DFT results

At the DFT-HSE06 level, Cd_{Si} in 4H-CSi in P63mc, no. 186 (4H polytype, charge -1, spin 1/2, on the hexagonal site of Si, about C1 symmetry, nucleus: C with 3 Si at 1.81 to 1.84 Å and 1 Cd at 2.15 Å, 3.5 Å from the atom with the most spin) shows a principal ¹³C hyperfine value (smallest in size) of -0.63 MHz, a principal ¹³C hyperfine value (middle in size) of -0.86 MHz, a principal ¹³C hyperfine value (largest in size) of 45.9 MHz and a core-polarization part of the isotropic ¹³C hyperfine coupling of -18.0 MHz.